{"formula": "CaPtP2O7", "sg": "Imma, No. 74", "xc": "r2SCAN", "computed direct gap E_g,dir with spin-orbit coupling included [eV]": 0.77}